DFT results

COOH adsorbed on Mo(110) precovered with 1.1 PhMe per nm², 1.75 nm² surface supercell by RPBE//rev-vdW-DF2 (remark: the same calculation in rev-vdW-DF2 missed its lab check on clean surfaces) => energy of formation from H₂O(g), CH₄(g) and H₂(g) 1.57 eV
interstitial H near the interface of SiO₂ with the polar 4H-SiC faces, (0001) and (000-1), 4.1 Å into the amorphous SiO2 from interface 2, the C face, (000-1), of 4H-SiC against SiO2, bonded to 1 O at charge +1, bonded to 1 Si at charge -1, Fermi level at the VBM of 4H-SiC, against H2 molecules by HISS (remark: one site in one model; its depth differs with its charge; not checked against measurements) => ΔEf, charge state +1 -1.78 eV
Al(Me-amd)(CH₃)/RuAl(110) (Al/Ru termination), Me-amd: N,N'-dimethylacetamidinate by optB88-vdW//rev-vdW-DF2 (remark: the same calculation in rev-vdW-DF2 missed its lab check) => E_f (vs. Al(s), CH₄(g), NH₃(g), H₂(g)) 1.68 eV
AlH(CH₃) adsorbed on Al-terminated Al₃Ti(110) with 17.1 × 10¹⁴ atoms/cm² of predeposited Al, 1.4 nm² surface supercell by optB88-vdW//rev-vdW-DF2 (remark: the same calculation in rev-vdW-DF2 missed its lab check on clean surfaces) => energy of formation from Al(s) and CH₄(g) 0.21 eV, E_ads − E_ads(clean surface), positive if weaker 0.48 eV
CH₂CHCHC/Co(0001) by rev-vdW-DF2 (remark: this method missed its lab check) => E_f (vs. CH₄(g), H₂(g)) 3.78 eV
CH₂* on Al/Cu-terminated η2-CuAl(001), Miller indices in the b < c < a setting by optB88-vdW//rev-vdW-DF2 (remark: the same calculation in rev-vdW-DF2 missed its lab check) => E_f (vs. CH₄(g), H₂(g)) 0.55 eV
V_Ga near the interface of SiO₂ on the polar faces of Al₀.₂₅Ga₀.₇₅N, 0.8 Å into the Al0.25Ga0.75N from interface 1, the metal face, (0001), of Al0.25Ga0.75N against SiO2, at a site bonded to 3 N + 1 O, Fermi level at the VBM of Al0.25Ga0.75N, against α-Ga by HSE06 (remark: one site in one model; includes a wider rearrangement of the stack; not converged with the cell's size; a hybrid's energy for a metal is a doubtful reference; not checked against measurements) => ΔEf, charge state -1 8.51 eV, ΔEf, charge state -3 13.42 eV
c-C(CHC)CH(O)CHCHCH/Rh(100) by r2SCAN+rVV10//rev-vdW-DF2 (remark: the same calculation in rev-vdW-DF2 missed its lab check) => energy of formation from CH₄(g), H₂O(g) and H₂(g) 7.37 eV
Al(C2H5)Cl adsorbed on Al-terminated Ni2Al3(10-11) by r2SCAN+rVV10//rev-vdW-DF2 (remark: the same calculation in rev-vdW-DF2 missed its lab check) => E_f (vs. Al(s), CH₄(g), HCl(g), H₂(g)) -0.88 eV
Ta(CH₂) adsorbate on an ε-TaN(101̄1) slab with N termination by rev-vdW-DF2 (remark: this method missed its lab check) => formation energy w.r.t. Ta(s) + CH₄(g) + H₂(g) 1.26 eV
CH2OH adsorbed on Ir(211) precovered with 1.6 (Cp) per nm², 1.82 nm² cell by RPBE//rev-vdW-DF2 (remark: the same calculation in rev-vdW-DF2 missed its lab check on clean surfaces) => energy of formation from CH₄(g), H₂O(g) and H₂(g) 1.23 eV
single nitrogen vacancy near the interface of fully strained Al₀.₅Ga₀.₅N on (0001)-oriented GaN, 6.1 Å into the Al0.5Ga0.5N from interface 1, the Ga face, (0001), of GaN against Al0.5Ga0.5N, at a site bonded to 2 Al + 2 Ga, Fermi level at the VBM of GaN, against N2 molecules by r2SCAN (remark: one site in one model; not checked against measurements) => ΔEf, charge state +3 2.61 eV, ΔEf, charge state +2 2.58 eV, ΔEf, charge state +1 2.56 eV, ΔEf, charge state 0 5.20 eV, ΔEf, charge state -1 8.22 eV
silicon vacancy near the interface of pseudomorphic silicon on Si₀.₇₅Ge₀.₂₅(001), z = 7.6 Å into Si₀.₇₅Ge₀.₂₅ from interface 1, NN: 1 Ge + 3 Si, EF = Si₀.₇₅Ge₀.₂₅ VBM, against Si by r2SCAN (remark: one site in one model; not checked against measurements) => ΔEf, charge state +2 4.04 eV, ΔEf, charge state +1 3.83 eV, ΔEf, charge state -1 4.09 eV, ΔEf, charge state -2 4.72 eV
one Cl atom replacing one O atom in amorphous In-Ga oxide (In:Ga atomic ratio 1:2), O site whose first shell was Ga at 1.88, 1.94, 2.03 and 2.07 Å, electron chemical potential at the CBM, atomic chemical potentials set by ½Cl₂ and ½O₂ by HSE06 (remark: a learned potential made the glass; not checked against measurements; one site in one model; includes a lasting rearrangement of the glass) => ΔEf (charge +1) 3.02 eV
interstitial O near the interfaces of Hf₀.₅Zr₀.₅O₂ over SiO₂ on Si(001), 4.6 Å into the amorphous Hf0.5Zr0.5O2 from interface 3, the second interface of SiO2 with Hf0.5Zr0.5O2, bonded to 1 Hf + 2 Zr at charge -2, Fermi level at the VBM of Si, against O2 molecules by HISS (remark: one site in one model; not converged with the cell's size; not checked against measurements) => ΔEf, charge state -2 -2.46 eV
HfCp2N adsorbed on Hf/N-terminated HfN(100) by rev-vdW-DF2 (remark: this method missed its lab check; an adsorbate's ring lies on the surface, and has nearly left its metal) => E_f (vs. Hf(s), CH₄(g), NH₃(g), H₂(g)) 7.88 eV
a-In-Sn-Zn-O (In:Sn:Zn = 3:1:2) containing an H_i defect, averaged over sites, EF = CBM, ½H₂ reference by HSE06 (remark: a learned potential made the glass; not checked against measurements; some of its traps are shallow in r2SCAN, and may ionise in a larger cell) => ΔEf (charge -1) 0.75 eV
adsorbed CHCHC on θ-CuAl₂(101) with mixed Al/Cu termination by RPBE//rev-vdW-DF2 (remark: the same calculation in rev-vdW-DF2 missed its lab check) => E_f (vs. CH₄(g), H₂(g)) 5.07 eV
interstitial Cl in amorphous In-Ga-Zn oxide (In:Ga:Zn = 5:1:6), at a site where it rests at charge -1 as a chloride ion, with Cl bonded to Zn at 2.42 Å, Ga at 2.63 Å, Zn at 2.79 Å, In at 2.84 Å, Fermi level at the conduction band minimum, against ½Cl2 by r2SCAN (remark: a learned potential made the glass; not checked against measurements; one site in one model) => ΔEf (charge -1) -1.09 eV
an O vacancy near the interface of monoclinic HfO2(001) on amorphous SiO2, 0.8 Å into the monoclinic HfO2 from interface 2, at a site bonded to 2 Hf, Fermi level at the VBM of monoclinic HfO2, against O2 molecules by HISS (remark: one site in one model; a lower state of another sort isn't counted; not checked against measurements) => ΔEf, charge state +2 -2.39 eV
SiHI₂/CH-covered tetragonal WSi₂(112) (Si-terminated, 6.4 CH/nm²), 1.24 nm² surface supercell by RPBE//rev-vdW-DF2 (remark: the same calculation in rev-vdW-DF2 missed its lab check on clean surfaces; the surface itself rearranges; the layer rearranges into a higher form than its reference, and a lower one may exist) => energy of formation from HI(g), SiH₄(g) and H₂(g) -1.39 eV
Ge vacancy near the interface of HfO₂/SiO₂ on Si₀.₇₅Ge₀.₂₅(001) pseudomorphically strained to Si, 3.1 Å into the Si0.75Ge0.25 from interface 4, the lower (001) face of Si0.75Ge0.25 against SiO2, at a site bonded to 2 Ge + 2 Si, Fermi level at the VBM of Si0.75Ge0.25, against Ge by r2SCAN (remark: one site in one model; not converged with the cell's size; not checked against measurements) => ΔEf, charge state +1 3.01 eV, ΔEf, charge state 0 2.90 eV, ΔEf, charge state -1 3.08 eV, ΔEf, charge state -2 3.51 eV
a-In-Ga-Zn-O (In:Ga:Zn = 2:3:1) containing an F_i defect, site where it relaxes to a fluoride ion in the -1 charge state, F coordinated to Ga (1.96 Å) and Zn (2.04 Å), Fermi level at the CBM, relative to ½F₂ by HISS (remark: a learned potential made the glass; not checked against measurements; one site in one model; includes a lasting rearrangement of the glass) => ΔEf (charge -1) -3.50 eV
oxygen vacancy in amorphous In–Ga–Mg–O (In:Ga:Mg = 1:1:1), averaged over sites, EF = CBM, ½O₂ reference by HISS (remark: a learned potential made the glass; not checked against measurements) => ΔEf (charge +2) 5.37 eV
an O vacancy near the interface of amorphous HfO2 on monolayer MoS2, 4.3 Å into the amorphous HfO2 from interface 2, at a site bonded to 4 Hf, Fermi level at the VBM of monolayer MoS2, against O2 molecules by r2SCAN+rVV10 (remark: one site in one model; includes a wider rearrangement of the stack; not converged with the cell's size; a lower structure may be missing; not checked against measurements) => ΔEf, charge state +2 0.17 eV
cyclo[CCCHCHCH]* on Si/Ti-terminated Ti₅Si₃(0001) by rev-vdW-DF2 (remark: this method missed its lab check; the program warned about an electronic state) => E_f (vs. CH₄(g), H₂(g)) 3.87 eV
interstitial O near the SiO₂/Si₀.₇₅Ge₀.₂₅(110) interface, with Si₀.₇₅Ge₀.₂₅ strained to match Si, 0.3 Å into the Si0.75Ge0.25 from interface 1, bonded to 2 Si at charge 0, bonded to 2 Si at charge -2, Fermi level at the VBM of Si0.75Ge0.25, against O2 molecules by HISS (remark: one site in one model; not checked against measurements) => ΔEf, charge state 0 -4.23 eV, ΔEf, charge state -2 1.52 eV
H/NiAl(110) (Al/Ni termination, I precoverage 7.5 nm⁻²), 0.94 nm² surface supercell by optB88-vdW//rev-vdW-DF2 (remark: the same calculation in rev-vdW-DF2 missed its lab check on clean surfaces) => H₂(g)-referenced formation energy 0.04 eV, E_ads − E_ads(clean surface), positive if weaker 0.29 eV
CH3CNC(CH2)CH2 adsorbed on Co/Si-terminated CoSi2(110) by rev-vdW-DF2 (remark: this method missed its lab check; the surface itself rearranges) => energy of formation from CH₄(g), NH₃(g) and H₂(g) 4.48 eV
single As vacancy near where HfO₂ meets the In-terminated (001) face of InAs, 1.9 Å into the InAs from interface 1, the upper cation-terminated (001) face of InAs against HfO2, at a site bonded to 4 In, Fermi level at the VBM of InAs, against grey As by HSE06 (remark: one site in one model; includes a wider rearrangement of the stack; not checked against measurements) => ΔEf, charge state -2 4.60 eV
interstitial gallium near the interface between amorphous SiO₂ and amorphous InGaZnO₄ in model 2, 2.3 Å into the amorphous SiO2 from interface 2, bonded to 4 O at charge +3, bonded to 1 O at charge +1, Fermi level at the VBM of amorphous InGaZnO4, against α-Ga by HISS (remark: one site in one model; not converged with the cell's size; its depth differs with its charge; a hybrid's energy for a metal is a doubtful reference; not checked against measurements) => ΔEf, charge state +3 -8.23 eV
interstitial H near the interfaces of ZrO₂ over SiO₂ on Si(001), 0.7 Å into the amorphous SiO2 from interface 2, the first interface of SiO2 with ZrO2, bonded to 1 O at charge +1, bonded to 2 Zr at charge -1, Fermi level at the VBM of Si, against H2 molecules by HSE06 (remark: one site in one model; the H stays a proton, with its electrons on the stack's own atoms; not checked against measurements) => ΔEf, charge state 0 1.03 eV